DFT results

- Au1 Hg1 (P6_3/mmc): PET-OMat-S (machine-learned potential) mean atomic volume 24.0 A^3/atom